r2SCAN + SOC predicts that ZrNi5Pt6 (space group Cmmm) has a magnetic anisotropy energy density of 2.92 MJ/m³, an E_MAE of 0.61 meV per magnetic atom, an anisotropy field of 20 T, a magnetic hardness parameter of 5.28, a theoretical limit of the magnetic energy product (BH)_max of 26 kJ/m³ and a spin magnetisation of 0.36 T. DFT (r2SCAN) gives TiTa5Nb4 (space group C2/m) an elastic stiffness constant C44 of 45.9 GPa, an elastic stiffness constant C55 of 49.1 GPa, an elastic stiffness constant C66 of 45.9 GPa, an elastic stiffness constant C15 of 1.7 GPa, an elastic stiffness constant C25 of -0.5 GPa and an elastic stiffness constant C35 of 0.6 GPa. DFT (r2SCAN) predicts that V12RhSn3 (space group Pmmm) has a density of states at the Fermi energy of 0.90 per eV per atom. DFT (r2SCAN) gives Ti5GaSn2 (space group I4/mcm) a rigidity modulus of 60.7 GPa, a tensile modulus of 155 GPa, a Poisson's ratio σ of 0.27, a density of 6.34 g cm⁻³, a bulk modulus of elasticity of 114 GPa and an A^U of 0.37. DFT (r2SCAN) predicts that Ba3LuB9O18 (space group P63/m) has a bulk modulus K of 59 GPa. r2SCAN+rVV10 gives ordered Ra2CuO2I0.5Br0.5 (space group P2/m) a computed lowest direct energy gap with spin–orbit effects of 2.28 eV. r2SCAN+rVV10 predicts that C8H12BGaIN4S2 (space group C2/m) has a per-atom electron population of the occupied S(3p) states of 4.3, a sulfur 3p band centre (filled states only, valence band top at zero) of -2.50 eV, a per-atom electron population of the occupied I(5p) states of 5.4 and an iodine 5p band centre (filled states only, valence band top at zero) of -1.42 eV. r2SCAN+rVV10 gives K2CdCl4 (space group Pbam) an electron effective mass along the c axis of 0.41 m0, a conduction-band effective mass along b of 0.51 m0 and an electron mass parallel to the a-axis of 0.57 m0. r2SCAN+rVV10 predicts that SiTeI (space group C2/m) has an absolute value of eQV_zz/h at the iodine nucleus of 1282 MHz and a highest NQR transition frequency for I of 384 MHz. r2SCAN+U gives Sr6BiFe(BO3)6 (space group R-3) a valence-band hole effective mass within the ab plane of 20 m0 and a c-axis hole effective mass of 1.9 m0. r2SCAN + SOC predicts that LaInO3 (space group Imma) has an energy separation of the spin-split valence bands of 0.00 meV, a spin-splitting parameter α of the valence band of 0.00 eV Å, an energy separation of the spin-split conduction bands of 0.00 meV and a conduction-band spin-splitting coefficient α of 0.00 eV Å. DFT (r2SCAN) predicts that ordered Mg0.5Zn1.5Pd (space group C2/c) has a per-atom electron population of the occupied Pd(4d) states of 9.6, a centroid of the occupied Pd 4d PDOS (EF = 0) of -3.23 eV, a per-atom electron population of the occupied Zn(3d) states of 10 and a centroid of the occupied Zn 3d PDOS (EF = 0) of -7.60 eV. r2SCAN+U predicts that LaNiO3 (space group I4/mcm) has a small-sphere absorption in water over the 400–700 nm range of 17 μm²/μm³ and a small-sphere absorption in water over the 700–1350 nm range of 18 μm²/μm³. r2SCAN+U predicts that InV(PO4)2 (space group C2/m) has an indium electric field gradient (Vzz) of -11.5 ×10²¹ V/m², an EFG asymmetry parameter η at the In site of 0.76, an absolute value of eQV_zz/h at the indium nucleus of 215 MHz, a highest NQR transition frequency for In of 34.1 MHz, a vanadium electric field gradient (Vzz) of 8.26 ×10²¹ V/m² and an EFG asymmetry parameter η at the V site of 0.34. r2SCAN+rVV10 shifted to the HSE06 gap predicts that Cs2AgBr3Cl (space group Amm2) has a zero-frequency electronic refractive index of 1.99, a high-frequency dielectric constant of 3.95, a refractive index at 589 nm of 1.81, a long-wavelength birefringence of 0.534, a birefringence Δn at 589 nm of 0.321 and a lowest photon energy with direct absorption coefficient α_dir ≥ 1 μm⁻¹ of 1.42 eV. DFT (r2SCAN) predicts that Y2ScAl (space group P4mm) has a magnetic moment of 0.0 μ_B/atom. DFT (r2SCAN) predicts that SrRh6SiSb3 (space group P-6m2) has a mean interband ε″ (800–2500 nm) of 27. DFT (r2SCAN) predicts that Ca3Ni2Ge7 (space group Cmmm) has a first-neighbor distance r(Ni–Ge) of 2.33 Å and a first-neighbor distance r(Ca–Ge) of 2.98 Å. DFT (r2SCAN) gives Y4Rh3Zn (space group P4/mmm) an atomic volume of 21 Å3/atom. r2SCAN+rVV10 predicts that CaMg2Bi2 (space group P-3m1) has a bulk/shear modulus ratio of 1.49, a compressional wave velocity of 3.66 km s⁻¹, a vt of 2.18 km s⁻¹, a Debye-averaged speed of sound of 2.41 km s⁻¹, a Debye characteristic temperature of 232 K and a minimum phonon thermal conductivity of 0.46 W/(m·K). DFT (r2SCAN) predicts that TaVRhPt (space group Pmmm) has a ρλ along the worst axis of 16.6 ×10⁻¹⁶ Ω m². DFT (r2SCAN) predicts that LiErP4O12 (space group C2/c) has a bulk/shear modulus ratio of 1.58, a compressional wave velocity of 5.52 km s⁻¹, a vt of 3.23 km s⁻¹, a Debye-averaged speed of sound of 3.58 km s⁻¹, a Debye characteristic temperature of 465 K and a minimum phonon thermal conductivity of 1.3 W/(m·K). DFT (r2SCAN) predicts that Pd2SnSb (space group Pmma) has a bare plasma frequency ωpl of 6.16 eV, an RMS Fermi velocity of 9.08 ×10⁵ m/s, a product of electrical resistivity ρ and carrier mean free path λ of 12.3 ×10⁻¹⁶ Ω m², a minimum plasma frequency of 5.92 eV, a max. plasma freq. of 6.49 eV and a resistivity scaling figure of merit ρλ for the best axis of 11.4 ×10⁻¹⁶ Ω m². hybrid DFT (HSE06) gives CaSnO3 (space group R-3c) a computed band gap of 4.1 eV. When CaSnO3 (orthorhombic perovskite) is measured, the band gap is 4.4 eV.